At the DFT (PBEsol) level, Pb₂SSe [C2/m] (remark: doubtful: it includes the strain energy of another functional's geometry) shows a formation energy from the elements of -0.61 eV/atom.

At the PET-OMat-S (machine-learned potential) level, AgLi₃ [Fm3̄m] shows a formation energy from the elements of -0.17 eV/atom.